Simulation summary

| formula | system | functional | remark | average bond length for the stretching mode [Å] | bond-parallel Cartesian force constant k_∥ between the two bonded atoms [eV/Å²] | fraction of the band's vibrational character from the assigned motion [%] |
|---|---|---|---|---|---|---|
| α-cristobalite SiO2(101) surface with 4.9 single silanol groups per nm² | band of the symmetric N-C stretch of CH3 bonded to N (mixed with the rock of CH3 bonded to N; Si-N stretch of N bonded to two C and Si; the higher in wavenumber of 2 such; one mode per cell) at the reacting site after the step O-SiMe3* + SiH(NMe2)3 → O-SiH(NMe2)2* + SiMe3(NMe2) (earlier: SiMe3(NMe2) binds at O-H and loses NMe2 as HNMe2), 1.6 nm² cell | r2SCAN+rVV10 | the product may have lower forms | 1.452 | 21.0 | 39 |